DFT results

When gaseous ZnMe(NEt2) (name: (diethylamido)(methyl)zinc) is calculated with B2GP-PLYP-D3(BJ)//ωB97X-D3(BJ) (remark: not checked against measurements; the ion is at best metastable), the AEA is -0.47 eV and the vertical photodetachment energy of the anion is 0.57 eV.
When the initial uptake of tricarbonyl(2,3-dimethylbutadiene)ruthenium with no inhibitor on pair of bare Ru(0001) and, as its reference, amorphous Ta₂O₅ with 4.7 OH/nm² (precursor at 10 Pa) is calculated with transition-state theory on rev-vdW-DF2//r2SCAN+rVV10 (no better than guessing on published processes) (remark: this method missed its lab check on sticking probabilities; first steps on ideal surfaces, not a film's selectivity; one patch of a glass that a learned potential made; the limits are for a further step that takes 1 s or no time; the slab has a lower form; this approach missed its lab check on selectivity; uptake on Ru(0001) may be too high; uptake on Ta2O5 may be too low), the log10 uptake-rate ratio, Ru(0001) over Ta₂O₅, at 150 °C (lower bound) is 5.6, the log10 uptake-rate ratio, Ru(0001) over Ta₂O₅, at 250 °C (lower bound) is 5.8, the log10 uptake-rate ratio, Ru(0001) over Ta₂O₅, at 350 °C (lower bound) is 5.9, the upper bound for the uptake rate on Ru(0001) relative to that on Ta₂O₅, as log10, at 150 °C is 8.9, the upper bound for the uptake rate on Ru(0001) relative to that on Ta₂O₅, as log10, at 250 °C is 10.9 and the upper bound for the uptake rate on Ru(0001) relative to that on Ta₂O₅, as log10, at 350 °C is 12.0.
When the reaction Hf(MeCp)2Me(OMe) → Hf(MeCp)2(OMe)* + Me* (opening one of the surface's Si-Si bonds; Hf(MeCp)2Me(OMe) = methoxo(methyl)bis(methylcyclopentadienyl)hafnium) on 2×1-reconstructed Si(100) with both atoms of each dimer terminated by one H apiece (1.18 nm² cell, gas at 10 Pa) is calculated with transition-state theory on optB88-vdW//r2SCAN+rVV10 (remark: r2SCAN+rVV10 missed its lab check on sticking probabilities; from a constrained structure, not a true saddle; the product can fall back, so it assumes a further step that takes 1 s; with estimated vibrations), the lg(r_net / s⁻¹) per site, competing pathways excluded, T = 150 °C is -8.6, the lg(r_net / s⁻¹) per site, competing pathways excluded, T = 250 °C is -7.4, the lg(r_net / s⁻¹) per site, competing pathways excluded, T = 350 °C is -8.2 and the lg(r_net / s⁻¹) per site, competing pathways excluded, T = 450 °C is -9.1.
We ran r2SCAN+rVV10 on a freestanding ZrO₂ membrane with (101) faces and 8 cation layers, derived from the polar oIII polymorph (Pca2_1) (polar axis c, with 1 × (F⁻ added on the positive face and O replaced by F on the negative face) per 37 Å² cell) (remark: the same calculation in HSE06 missed its lab check; the k-mesh can miss a band edge) and found that its bulk-based ionization potential (IP) of the positive polar face is 6.89 eV and its depth of the bulk valence band maximum below the vacuum level of the negative polar face is 7.56 eV.
When a periodically ordered alloy containing 1 N_C per 16 C lattice sites in C (carbon) [Fd3̄m] (neutral C15N cell of symmetry R3m, in shear on (111) along [11-2], other stresses relaxed) is calculated with HSE06 on r2SCAN geometries (remark: the cell distorts with no load, and only one orientation of that was followed; on a coarse k-mesh that may miss the band edges), the E_LUMO − E_HOMO at the r²SCAN σ_max (0 in case of carrier doping by the impurity) is 0.00 eV.
When polar orthorhombic ZrO₂ (space group 29) with a cation-site Ti fraction of 6.25% ((001) film at +2% biaxial strain, one quasi-random Zr30Ti2O64 cell, single domain, axis 1 the long one and 3 along the polarization as counted from fluorite) is calculated with GGA-PBEsol (remark: not checked against measurements), the effective d33 of a film clamped by its substrate, along the film normal is -6.63 pm/V.
We ran HSE06//r2SCAN+rVV10 on the reaction HF(g) → HF(surface, split or whole) on initially bare β-Si3N4(10-10), after adsorbing 3.0 HF per nm² (1.32 nm² cell) (remark: not checked against measurements; a rebuilt layer, which a real surface needn't reach) and found that its mean differential reaction energy over the range from zero to this coverage is -4.68 eV and its coverage-averaged reaction energy, 2.3 nm⁻² → this coverage is -4.37 eV.
When Al grown pseudomorphically on the clean TaC(100) surface is calculated with r2SCAN+rVV10, the lattice misfit of the film to the substrate, relative to the film's own fcc (100) (positive = film under tensile strain) is 11.6 % and the biaxial misfit strain relative to bcc (100) at equal atomic volume (tensile positive) is -0.5 %.
When the reaction OH* + AcOH → OAc* + H2O (AcOH = acetic acid) on model native oxide of Mo: a-MoO₃, 4.1 OH nm⁻² (1.46 nm² cell, gas at 10 Pa) is calculated with transition-state theory on optB88-vdW//r2SCAN+rVV10 (remark: r2SCAN+rVV10 missed its lab check on sticking probabilities; a lower path may exist; one patch of a glass that a learned potential made), the Arrhenius Ea of the reaction from the adsorbed state at 250 °C is 0.60 eV, the log10(k/s⁻¹) from the adsorbed state at 250 °C is 6.4, the log10(k_−1/s⁻¹) for the reverse step at 250 °C is 12.0 and the log10 of the fraction of impinging molecules that react at 250 °C is -1.2.
When a periodically ordered alloy containing 1 C_Ga per 8 Ga lattice sites in GaAs (gallium arsenide) [F4̄3m] (neutral Ga7CAs8 cell of symmetry F-43m, in tension along [111], other stresses relaxed) is calculated with RPBE (remark: past the peak, where the crystal may have given way), the true tensile stress at 8.4% strain is 4.36 GPa.
When a Zn atom (bonded to 4 O; 3.78 Å from the defect) at an O vacancy holding one H (charge -1; as H on metal; the missing O was bonded to 2 In and 1 Ga; nearest metals Ga at 1.5 Å, In at 1.8 Å, In at 2.3 Å, Zn at 3.1 Å and Zn at 3.2 Å) in amorphous InGaZnO4 (cooled at 3 K/ps) is calculated with r²SCAN (remark: not checked against measurements; a learned potential made the glass; it may ionize in a larger cell; metals trap two of the electrons, and in HSE06 such forms are almost never as stable as charge +1; without the cell's charged background, about 0.2 eV higher per unit of positive charge; with the core hole its sign may differ), the initial-state contribution to the Zn 1s binding energy shift from the average over Zn atoms in the defect-free film is -0.29 eV and the initial-state Zn 1s core-level binding energy shift relative to the same atom in the defect-free structure is 0.02 eV.
When gaseous Rh(NO) (name: nitrosylrhodium) is calculated with ωB97M-V//ωB97X-D3(BJ), the Rh 4d weight in the hole orbital created by vertical ionization is 71 %, the Rh 5s weight in the hole orbital created by vertical ionization is 16 %, the N 2s weight in the hole orbital created by vertical ionization is 5 % and the hole-orbital RMS radius (vertical ionisation) is 1.3 Å.
When the electron-induced loss of a singly charged iodine cation from gas-phase SnI₄ leaving neutral SnI₃ and 2 free electrons is calculated with CCSD(T)//ωB97X-D3(BJ) (remark: not checked against measurements), the 0 K thermochemical limit for the reaction is 12.50 eV.
We ran PBEsol on r2SCAN geometries on vacancy-assisted Ru migration in hexagonal VN (vanadium nitride) [P6̄m2] (on N's site, paired with a vacancy of N) (remark: not checked against measurements; the host rearranges differently round the pair and the lone vacancy) and found that its solute–vacancy binding enthalpy at 0 K (positive when the pair is bound) is 1.52 eV.
We ran DFT-LDA on polar orthorhombic (Pca21) HfO2 with Y on 3.12% of the cation sites and Nb on 3.12% of the cation sites (stress-free, one quasi-random Hf30YNbO64 cell) (remark: not checked against measurements) and found that its BH is 235 GPa and its shear modulus (Voigt–Reuss–Hill average) is 118 GPa.
We ran HSE06 on r2SCAN geometries on the coherent (111) twin boundary in cubic InAs (indium arsenide) [F4̄3m] (a rotation twin, under 3% compressive strain along the plane's normal, counting the work against that constant stress, repeated every 34 Å) (remark: not checked against measurements; a shift away from the gap comes only from the repetition) and found that its theoretical bandgap narrowing is -0.012 eV, its ΔEv relative to the perfect crystal is -0.003 eV and its conduction band offset relative to the perfect crystal (positive upward) is 0.009 eV.
We ran optB88-vdW//rev-vdW-DF2 on adsorbed MoOI on the Mo–Si-terminated t-MoSi₂(110) surface (t = tetragonal) (remark: the same calculation in rev-vdW-DF2 missed its lab check) and found that its adsorption energy (negative values indicate binding) is -5.57 eV and its formation energy relative to Mo(s), HI(g), H₂O(g) and H₂(g) is -2.42 eV.
When NaCl-type tin monophosphide ((110) top surface, current in that plane and perpendicular to [1-10], single crystal with fully diffuse surfaces) is calculated with r2SCAN + a Boltzmann size-effect model (remark: not checked against measurements; its bulk resistivity comes from a calculation that missed its lab check), the square-wire resistivity at 295 K and 5 nm linewidth is 19.6 micro-ohm cm, the square-wire resistivity at 295 K and 10 nm linewidth is 14.4 micro-ohm cm and the square-wire resistivity at 295 K and 20 nm linewidth is 11.7 micro-ohm cm.
We ran PBE0-D3(BJ)/SMD//B3LYP-D4 on the splitting by H₃PO₄, with water as the solvent, of the Si–O bond in the SiH(SiH₃)₂-OH cluster used to model silicon (3 further explicit waters, etchant at 1 mol/L, an alternative to the lowest path found, associative path) (remark: this method missed its lab check; rough, as a constrained structure stands in for a saddle) and found that its overall free-energy barrier ΔG‡ (25 °C, largest climb from the reactants or any earlier minimum) is 57.5 kJ mol⁻¹.
We ran RPBE//r2SCAN+rVV10 on the reaction Zn(OCH3)* + F* + CH3OH(g) → Zn(OCH3)2* + HF(g) at a top Zn atom (originally bonded to 4 F and 1 O) on fluorinated wz-ZnO(101̄0), 11.9 F nm⁻² (1.34 nm² cell) (remark: not checked against measurements; the surface is metastable, as it has a lower form) and found that its reaction energy of the ligand's uptake is 0.68 eV.
When a near-interface Si dangling-bond defect backed by one Si and two O in SiO₂ on Si(001) (model 2) (0.9 Å into the amorphous SiO2 from interface 1, total charge 0, reaction: Si-H + H2O → Si-OH + H2) is calculated with HSE (remark: one path at one site in one model; not checked against measurements), the forward barrier height is 1.57 eV.
When V⁺ production in the gas phase through e⁻ + VS → V⁺ + S + 2e⁻ is calculated with ωB97M-V//ωB97X-D3(BJ) (remark: not checked against measurements; unsure, as CCSD(T) disagrees), the 0 K thermochemical limit for the reaction is 10.73 eV.
We ran r2SCAN+rVV10 on bis(ethylcyclopentadienyl)ruthenium adsorbed on a full inhibitor layer of trimethylamine (bound by NMe3 → C3H8N* + ½ H2; 3.2 per nm²), less one molecule per cell, on bare Ru(0001) (1.57 nm² cell) (remark: not checked against measurements) and found that its non-dissociative adsorption energy (negative if bound) is -0.98 eV.
We ran ωB97M-V//ωB97X-D3(BJ) on the fragmentation pathway [SnCl₂(CO)]⁺ → SnCl(CO) + [Cl]⁺ (gas phase) (remark: not checked against measurements) and found that its 0 K dissociation energy is 7.47 eV.